DFT results

- CoMg4(001) slab (space group C2/c, monoclinic), 7.8 Å film: DFT (r2SCAN) (remark: doubtful: it includes the strain energy of another functional's geometry) surface energy 0.91 J/m²
- Zn2AuPd8(001) slab (space group C2/m, monoclinic), 17.8 Å film: PET-OMat-S (machine-learned potential) surface energy 1.49 J/m²
- La3IrPt2 (space group C2/m), (100) surface, 13.7 Å film: hybrid DFT (HSE06) (remark: doubtful: it includes the strain energy of another functional's geometry) surface energy 1.02 J/m²
- LaYInGa (space group F-43m), (110) surface, 10.5 Å film: DFT (PBEsol) surface energy 0.99 J/m²
- PtMg2SrSi(100) slab (space group I4mm, tetragonal), 6.6 Å film: DFT (PBEsol) surface energy 1.10 J/m²
- Al5Cu2CoRh2(010) slab (space group Amm2, orthorhombic), 8.3 Å film: hybrid DFT (HSE06) (remark: doubtful: it includes the strain energy of another functional's geometry) surface energy 1.52 J/m²
- Ir2Ti(100) slab (space group Cmmm, orthorhombic), 7.7 Å film: DFT (PBEsol) surface energy 3.31 J/m²
- K2Mg2Si2O7 (space group P-31m), (10-10) surface, 8.8 Å film: DFT (PBEsol) surface energy 0.77 J/m²
- Al5P2AsSb2(11-20) slab (space group R3m, rhombohedral), 6.1 Å film: hybrid DFT (HSE06) surface energy 0.72 J/m²
- Ru2MoSi(110) slab (space group P4/mmm, tetragonal), 6.0 Å film: DFT (PBEsol) surface energy 2.72 J/m²
- AgRaLiAs2(100) slab (space group I-4m2, tetragonal), 6.9 Å film: hybrid DFT (HSE06) (remark: doubtful: it includes the strain energy of another functional's geometry) surface energy 0.71 J/m²
- SnZrS3 (space group Pnma), (010) surface, 5.5 Å film: r2SCAN+D3(BJ) surface energy 0.76 J/m²
- In4AuIrSr2(010) slab (space group Amm2, orthorhombic), 4.5 Å film: DFT (PBEsol) surface energy 0.93 J/m²
- trigonal potassium hexahydridosilicate(11-20) slab, 5.3 Å film: DFT (PBEsol) surface energy 0.40 J/m²
- Sn2Ni8Sb(001) slab (space group Immm, orthorhombic), 16.4 Å film: DFT-LDA (remark: doubtful: it includes the strain energy of another functional's geometry) surface energy 2.23 J/m²
- PdCs2H4(100) slab (space group P42/mnm, tetragonal), 15.3 Å film: rSCAN (remark: doubtful: it includes the strain energy of another functional's geometry) surface energy 0.17 J/m²
- rock-salt yttrium monosulfide(001) slab, 8.2 Å film: hybrid DFT (HSE06) (remark: doubtful: it includes the strain energy of another functional's geometry) surface energy 0.56 J/m²
- Ga2PBi(110) slab (space group I-42d, tetragonal), 10.4 Å film: HISS (remark: doubtful: it includes the strain energy of another functional's geometry) surface energy 0.61 J/m²
- AlV4C2P(11-20) slab (space group P-6m2, hexagonal), 7.4 Å film: DFT (PBEsol) surface energy 3.03 J/m²
- CuKFCl2(100) slab (space group I4/mcm, tetragonal), 13.9 Å film: DFT-LDA (remark: doubtful: it includes the strain energy of another functional's geometry) surface energy 0.41 J/m²
- CuBa(11-20) slab (space group R-3m, rhombohedral), 6.6 Å film: DFT (r2SCAN) surface energy 0.52 J/m²
- PdMnSrAs2(100) slab (space group I-4m2, tetragonal), 4.2 Å film: DFT (r2SCAN) surface energy 0.78 J/m²
- ordered MgSe0.5Te0.5(110) slab (space group P4/mmm, tetragonal), 14.3 Å film: hybrid DFT (HSE06) surface energy 0.20 J/m²
- In2AgCa3(110) slab (space group P4/mmm, tetragonal), 13.1 Å film: rev-vdW-DF2 (remark: doubtful: it includes the strain energy of another functional's geometry) surface energy 0.74 J/m²
- Rh2Cr(010) slab (space group Cmcm, orthorhombic), 13.7 Å film: HSE12s (remark: doubtful: it includes the strain energy of another functional's geometry) surface energy 2.85 J/m²
- AuCuIn (space group I4mm), (100) surface, 8.5 Å film: MS-B86bl (remark: doubtful: it includes the strain energy of another functional's geometry) surface energy 0.90 J/m²
- Al5Ru6Mo(001) slab (space group Immm, orthorhombic), 6.3 Å film: DFT-LDA (remark: doubtful: it includes the strain energy of another functional's geometry) surface energy 2.71 J/m²
- SnPd5(10-10) slab (space group R32, rhombohedral), 5.5 Å film: SevenNet-l3i5 (machine-learned potential) surface energy 1.31 J/m²
- chalcopyrite CuBSe2 (space group I-42d), (110) surface, 7.4 Å film: DFT-LDA (remark: doubtful: it includes the strain energy of another functional's geometry) surface energy 0.53 J/m²
- Ag2In3 (space group P4/mbm), (100) surface, 3.7 Å film: PET-OMat-S (machine-learned potential) surface energy 0.53 J/m²
- EuCl2 (space group Pnma), (010) surface, 8.8 Å film: DFT (r2SCAN) surface energy 0.27 J/m²
- Al2Ca3Si2(010) slab (space group Immm, orthorhombic), 6.7 Å film: r2SCAN+rVV10 surface energy 1.12 J/m²